Simulation summary

Calculations on a Sb-on-Sn substitution in SnTl2MgTe4 (I-42m) (1-in-4 replacement) with SOGGA (remark: doubtful) yield a net magnetic moment of the simulation cell (spin only) of 0.495 μ_B and a maximum site-projected spin moment of 0.044 μ_B.
Calculations on a neutral C vacancy in Hf2CSb (P63/mmc) (32-atom cell, from the pure elements) with GGA-PBEsol yield an E_f of 3.09 eV.
Calculations on Mo3WP6SbAs (Cm) with PBEsol+DMFT yield a long-time d-shell moment in the paramagnet (maximum over sites) of 0.087 μ_B, a maximum short-time (τ = 0) d-shell moment of 1.711 μ_B and a quasiparticle mass enhancement factor m*/mb of 1.062.
With HSE, we obtain for Mn8Nb2TiZr (P3m1) (remark: doubtful: the cell isn't fully relaxed) a calculated E_gap of 0.00 eV.
With GGA-PBEsol, we obtain for PtPu2 (Pnma) a net spin moment of 3.86 Bohr magnetons per atom.
With GGA-PBEsol, we obtain for AlGa5P4As2 (Cm) a volume per atom of 21.0 Å³ per atom.
Calculations on Sc2Se (I4/mmm) with r²SCAN yield an electronic density of states near the Fermi level (within about 0.4 eV) of 0.738 states/eV per atom.
With HSE, we obtain for a Sc6GeTe5(100) slab (C2/m) (thickness t = 10.0 Å) an electronic density of states near the Fermi level (within about 0.2 eV) of 0.377 states/eV per atom.